Calculated properties

monoclinic HfO$_2$, $\mathrm{Nb_{Hf}}$–$\mathrm{Va_{O}}$ center, charge +2, spin 1/2, on the O site with 3 Hf at a mean 2.08 Å, about C1 symmetry, nucleus: O with 3 Hf at 2.17 to 2.24 Å and 1 Nb at 2.18 Å, 2.18 Å from the atom with the most spin; DD-PBE0 on HSE06 geometries; ¹⁷O Fermi contact term: -6.75 MHz; anisotropic part b of the ¹⁷O hyperfine interaction (A∥ = a$_{iso}$ + 2b): -2.29 MHz; e²qQ/h for ¹⁷O: 0.57 MHz; atomic spin population (Voronoi partitioning): 0.018 electrons